First-principles data

| Crystal | Symmetry | Case | Method | Calculated width of the largest electronic gap close to E_F [eV] | Calculated energy gap between occupied and unoccupied states [eV] |
|---|---|---|---|---|---|
| tetragonal PbTiO3 | P4mm, #99 | substitutional Hf impurity at the Pb site, 1 in 8 | PBEsol | 2.343 | 0.000 |